## SmNi4Si [Cmmm]
DFT (r2SCAN) results
ħΩ_p: 4.4 eV
rms electron speed at EF: 0.40 ×10⁶ m/s
Allen–Dynes logarithmically averaged phonon energy: 20 meV
ħω̄_2: 23 meV
λ⟨ω²⟩: 160 meV²
phonon energy at 50% of the integrated e-ph coupling strength λ: 19 meV

## triclinic ZnGa2TeSe3 [#1], at 600 K
r²SCAN+rVV10 results
κL: 3.5 W/m-K
phonon thermal conductivity of the isotopically pure crystal: 3.6 W/m-K
κ_lat (grain size 100 nm): 2.3 W/m-K
thermal diffusivity α (lattice only): 2.2 mm²/s
isochoric volumetric heat capacity: 1.61 MJ/(m³ K)
anharmonic phonon linewidth as a percentage of phonon frequency (weighted by heat capacity): 2.0

## BiN2F3 [P21/m]
r²SCAN and r²SCAN+rVV10 results
maximum polar LO phonon wavenumber: 2405 1/cm

## chalcopyrite MgSnSb2
r²SCAN+rVV10 and r²SCAN results
highest thickness-shear piezoelectric coupling K²: 0.1 %
maximum e31,f: 0.04 C m⁻²
energy-harvesting figure of merit FOM_max: 0 GPa

## rhombohedral As2Se2S [#166]
r²SCAN and r²SCAN+rVV10 results
maximum polar LO phonon wavenumber: 281 1/cm

## Ag3(SeO4)F [P-43m], holes
r²SCAN + SOC results
remark: The undoped crystal's own electrons and holes change the coefficient by 10 μV/K or more up to 10¹⁸ per cm³ at 600 K and up to 10²⁰ at 900 K, and the second set's often at heavier doping and lower temperature too. Those values, of which some even have their sign reversed, hang on the gap, and on giving electrons and holes the same relaxation time. r2SCAN usually makes a gap too narrow. HSE06 gives these bands a gap of 1.97 eV
S (900 K, doping 1e+18 cm⁻³): -277 μV/K
S (900 K, doping 1e+19 cm⁻³): 23 μV/K
S (900 K, doping 1e+20 cm⁻³): 449 μV/K
S (900 K, doping 1e+21 cm⁻³): 275 μV/K

## monoclinic Cu2TeSe3 [#9], electron carriers
HSE06 + SOC results
S (600 K, doping 1e+18 cm⁻³): -553 μV/K
S (600 K, doping 1e+19 cm⁻³): -358 μV/K
S (600 K, doping 1e+20 cm⁻³): -191 μV/K
S (600 K, doping 1e+21 cm⁻³): -85 μV/K

## orthorhombic La2TeO6 [#19], p-type transport
r²SCAN + SOC results
remark: The holes are so heavy that they may hop rather than move in bands, which the calculation assumes
S (300 K, doping 1e+18 cm⁻³): 765 μV/K
S (300 K, doping 1e+19 cm⁻³): 567 μV/K
S (300 K, doping 1e+20 cm⁻³): 368 μV/K
S (300 K, doping 1e+21 cm⁻³): 166 μV/K

## LaSe2 [P21/c]
r²SCAN+rVV10 results
remark: without LO-TO splitting
ω_max(Γ): 206 1/cm

## zinc-blende BePo
DFT (r2SCAN) results
per-axis rms displacement of Be atoms from equilibrium at 0 K: 0.072 Å
per-axis rms displacement of Po atoms from equilibrium at 0 K: 0.034 Å

## CdCl2-type NiI2, at 300 K
r²SCAN+U+rVV10 results
median speed of the phonons responsible for heat conduction along the hardest heat-flow direction: 1.1 km s⁻¹
median phonon lifetime (heat-carrying modes, minimum-κ direction): 32 ps

## perovskite ErCrO3, at 300 K
r²SCAN+U results
κL along a: 9.9 W/m-K
b-axis lattice thermal conductivity: 8.3 W/m-K
κph ∥ c: 8.7 W/m-K

## monoclinic Ba3Ta2S8 [#10]
r²SCAN + SOC results
remark: The undoped crystal's own electrons and holes change the coefficient by 10 μV/K or more up to 10¹⁸ per cm³ at 900 K, and the second set's often at heavier doping and lower temperature too. Those values hang on the gap, and on giving electrons and holes the same relaxation time. r2SCAN usually makes a gap too narrow. HSE06 gives these bands a gap of 1.36 eV
undoped thermopower at 600 K with ∇T along the direction of best electrical conduction: -173 μV/K
undoped thermopower at 900 K with ∇T along the direction of best electrical conduction: -161 μV/K
Seebeck coefficient α without doping (second most conductive axis, T = 600 K): -519 μV/K
Seebeck coefficient α without doping (second most conductive axis, T = 900 K): -446 μV/K
intrinsic S at T = 600 K along the principal axis with the smallest σ: -328 μV/K
intrinsic S at T = 900 K along the principal axis with the smallest σ: -228 μV/K

## BaSiO3 [P212121]
hybrid DFT (HSE06) results
optical permittivity ε_opt: 2.75
refraction index: 1.66
birefringence δ: 0.006
electronic zero-frequency reflectivity R(0): 0.061
electronic polarizability: 7.06 Å³ per formula unit
lab value: refractive index 1.67

## CaFeF4 [C2/c]
r²SCAN+U results
remark: without LO-TO splitting
ω_max(Γ): 469 1/cm

## monoclinic NiPdGaF6 [#15]
r²SCAN+U results
max. phonon frequency: 560 1/cm
highest long-wavelength LO phonon frequency ωLO: 560 1/cm
DOS-weighted average phonon frequency ωav: 274 1/cm
θD (from mean phonon frequency): 525 K
largest gap in the phonon spectrum: 27 1/cm
phonon zero-point energy EZP: 50.9 meV atom⁻¹

## triclinic MgSnF4 [#2], electron carriers
HSE06 + SOC results
S (600 K, doping 1e+18 cm⁻³): -744 μV/K
S (600 K, doping 1e+19 cm⁻³): -546 μV/K
S (600 K, doping 1e+20 cm⁻³): -348 μV/K
S (600 K, doping 1e+21 cm⁻³): -160 μV/K

## orthorhombic Ba4P2O [#64]
r²SCAN+rVV10 results
mean atomic volume: 31.4 Å3/atom

## PbPo [Fm-3m], holes
HSE06 + SOC results
largest ratio of power factor to scattering time at 300 K with a thermopower of at least 100 μV/K in magnitude: 48 ×10¹⁰ W/(m K² s)

## trigonal In2Se3 [#164]
r²SCAN+rVV10 results
remark: has imaginary modes
frequency of the most unstable phonon mode: -75 1/cm

## triclinic MnTaO4 [#2], at 600 K
r²SCAN+U results
frequency ω at which the normalized cumulative κL of 100 nm grains reaches 50%: 82 1/cm
frequency ω at which the normalized cumulative κL of 100 nm grains reaches 90%: 344 1/cm

## stannite Cu2HgSiTe4 [I-42m]
r²SCAN+rVV10 results
vibrational free energy at 50 K: 24 meV atom⁻¹
vibrational free energy at 100 K: 17 meV atom⁻¹
vibrational free energy at 200 K: -10 meV atom⁻¹
vibrational free energy at 298 K: -47 meV atom⁻¹
vibrational free energy at 600 K: -207 meV atom⁻¹
vibrational free energy at 1000 K: -478 meV atom⁻¹

## monoclinic Ca3Si2As4 [#15], at 600 K
DFT (r2SCAN) results
median phonon MFP for thermal transport: 18 nm
median phonon group velocity (heat-carrying modes): 2.6 km s⁻¹
thermal-conductivity-weighted median phonon lifetime: 6.1 ps

## β-NaFeO2-type MgSnN2
DFT (r2SCAN) results
mean atomic volume: 13.9 Å3/atom